First-principles data

Compound & Space group & Case & Theory & Remark & Result & measured \\
\hline
Bi$_2$InSbS$_2$Te$_4$ & - & 2D sheet & DFT-r2SCAN & doubtful & valence band maximum below the vacuum level 5.44 eV & - \\
(001) rutile-type ZrO$_2$ surface & - & 8.2 Å film & DFT-PBE & - & specific surface energy 1.76 J m-2 & ZrO2 (amorphous): mean surface energy 0.7 J/m² (surface enthalpy, derived from experimental data) \\
TaC & P63/mmc & (11-20) surface, 3.7 Å film & DFT-PBE & - & specific surface energy 2.23 J m-2 & TaC (phase not stated): mean surface energy 1.29 J/m² (1373 K) \\
In$_2$GaSb$_3$ & P3m1 & - & PET-OMat-S (machine-learned potential) & - & min. optical phonon freq. at Γ (imag. as negative) 24.95 cm⁻¹ & - \\